Computed values

1. cubic PdRhScMg (110) (F-43m), 4.5 Å film: r²SCAN+SOC work function φ 3.92 eV
2. MgPb4Se5 (C2/m): DD-RSH-CAM theoretical maximum gap around the Fermi energy 0.664 eV, theoretical HOMO-LUMO gap 0.664 eV
3. Y6RhIn2 (P-62m), neutral Xe interstitial, 27-atom cell, from the pure elements: r²SCAN formation energy 4.22 eV
4. triclinic TaZr5AsN5 (P1), far pair: HSE density of states N(E) averaged over approximately E_F ± 0.4 eV 0.281 states/eV per atom
5. GaBNP (C2/m), sheet, 1 layer: SevenNet-l3i5+D3(BJ) (machine-learned potential) formation energy from the elements -0.24 eV atom⁻¹
6. Ir3Zn2 (R-3m), (10-11) surface, 9.4 Å film: optB88-vdW (remark: doubtful: it includes the strain energy of another functional's geometry) surface formation energy 2.33 J m⁻²
7. tetragonal Sn3AgPd12 (P4/mmm), Ag_Sn⁰ center (site 1 of 2), 32-atom cell: r²SCAN density of states N(E) averaged over approximately E_F ± 0.4 eV 0.753 states/eV per atom
8. Cs2MgI4 (I4/mmm), (100) surface, 14.5 Å film: GGA-PBEsol EA 2.77 eV
9. Ba2PdAu3Ga4 (P-4m2), neutral Pd-on-Ga antisite (site 1 of 3), 30-atom cell: r²SCAN avg. 1NN radial relaxation around the defect (+ outward, − inward) 0.110 angstrom, maximum host-atom displacement 0.151 angstrom
10. orthorhombic ordered Mg0.5Zn0.5O (100) (Pmmn), 7.5 Å film: GGA-PBEsol EA 4.16 eV
11. trigonal RbCsTeSe (P3m1), Te_i⁰ center, 36-atom cell, from the pure elements: r²SCAN (remark: doubtful: it includes the strain energy of another functional's geometry) formation energy 1.02 eV
12. monoclinic Zn5Mg3Se4Te4 (Pm), Sb_Te center (site 3 of 4), 1 in 8: MACE-MPA-0+D3(BJ) (machine-learned potential) substitutional energy 1.49 eV